Computed values

crystal  space group  case  theory  remark  result
monoclinic Pb6S2SeTe3  C2/m, monoclinic  neutral S vacancy defect, 36-atom host supercell  M08-HX  -  computed HOMO-LUMO energy gap ΔEHL 2.242 eV
SrGeF6  Fm-3m  (001) surface, 12.6 Å film  GGA-PBEsol  -  ionization potential 8.8 eV
orthorhombic UWC2  Pnma, orthorhombic  -  r²SCAN  -  V/N 12 Å³/atom
β-tungsten  -  (311) slab, 4.4 Å slab  HSE  -  DOS within ~0.2 eV of EF 0.609 states/eV per atom
ZrTa2C3  I4/mmm  (001) surface, 13.5 Å film  GGA-PBEsol  -  work function 3.8 eV
tetragonal Ti2Pd2AlSb  I-42d, tetragonal  -  MACE-MPA-0 (machine-learned potential)  -  E_form -0.5 eV per atom
trigonal SrMgAu2Zn2  P-3m1, trigonal  (11-20) slab, 6.7 Å slab  GGA-PBEsol  -  DOS within ~0.2 eV of EF 0.547 states/eV per atom
orthorhombic Sr2Au4InSn3  C222, orthorhombic  substitutional Ga on the Au site (site 2 of 3), 1 of 12 replaced  PET-OMAD-S (machine-learned potential)  -  energy of substitution 0.3 eV
tetragonal LaRh2GaGe  I4mm, tetragonal  substitutional Sn on the Ga site, 1 of 5 replaced  GGA-PBEsol  -  energy of substitution 0.4 eV
cubic Hf7Ta  Im-3m, cubic  -  SevenNet-0 (machine-learned potential)  -  V/N 21 Å³/atom
InN  F-43m  Nb substituting for In, 1 in 16  HSE  doubtful: it includes the strain energy of another functional's geometry  energy of substitution -1.4 eV
Ta3Pt4  -  (110) film, slab thickness of about 7 Å  EV93  -  DOS within ~0.2 eV of EF 0.632 states/eV per atom